AlCu [P4/mmm]
functional: PBE
remark: doubtful: it includes the strain energy of another functional's geometry
energy of mixing from Cu and Al in the Fm-3m structure: -154.2 meV/atom

L12 AlCu<sub>3</sub>
functional: r2SCAN
remark: doubtful: it includes the strain energy of another functional's geometry
energy of mixing from Cu and Al in the Fm-3m structure: -190.5 meV/atom